Calculated properties

compound	symmetry	case	method	longitudinal speed of sound in a polycrystal [km/s]	transverse speed of sound in a polycrystal [km/s]	elastic Debye temperature [K]	measured
cubic Laves phase Pd2Ca	-	-	PET-OMAD-S (machine-learned potential)	4.546	2.290	289.9	-
cubic AlB3As4	#215	-	GGA-PBEsol	6.905	4.201	549.5	-
NaI	Fm-3m	-	PET-OMAD-S (machine-learned potential)	2.672	1.517	156.7	longitudinal speed of sound 2.72 km/s (298 K), transverse speed of sound 1.518 km/s (NaCl structure, polycrystal, derived from elastic constants and density, VRH average), Debye temperature 167.5 K (NaCl structure, 0 K, from elastic constants, low-temperature limit)
RuCoSi	F-43m	-	PET-OMat-S (machine-learned potential)	5.245	2.023	284.4	-
cubic ordered Li2Se0.25S0.75	#221	-	GGA-PBEsol	6.373	3.945	517.6	-
6H-SiC	P63mc	-	GGA-PBEsol	12.09	7.615	1145	longitudinal speed of sound 13300 m/s (6H, 300 K, ultrasonic resonance), Debye temperature 1200 K (6H, 300 K); SiC (phase not stated): transverse speed of sound 7485 m/s (ceramic)
cubic SrCl2	-	at 1.5 GPa	PET-OMAD-S (machine-learned potential)	4.494	2.218	248.8	SrCl2 (fluorite, Fm-3m) at ambient pressure: longitudinal speed of sound 4.152 km/s (300 K, isotropic Hill average from single-crystal constants, pulse ultrasonic elastic constants), transverse speed of sound 2.116 km/s, Debye temperature 224 K (calorimetric, from low-temperature specific heat)
rock-salt MgO	-	sheared by +1.5% between the [110] and [001] axes	GGA-PBEsol	9.523	5.911	920.3	unstrained MgO (Fm-3m): longitudinal speed of sound 9.71 km/s (298 K); unstrained MgO (periclase, Fm-3m): Debye temperature 940 K (approximate value); unstrained MgO (rock salt, Fm-3m): transverse speed of sound 6.051 km/s (298 K, Hill average of single-crystal elastic constants, ultrasonic pulse)